When atomic silicon adsorbed on the (111) surface of Cu (copper) in #225 (step-bound Si* with 1 Cu(foot), 2 Cu(edge) and 2 Cu(terrace) as bonded neighbors, 1 Si* per 7.6 Å of close-packed B step (triangular microfacet), unreconstructed vicinal (332), 11.7 Å terraces) is calculated with DFT (PBEsol) (remark: not checked against measurements), the relative energy ΔE with respect to the most favorable terrace site is -0.91 eV.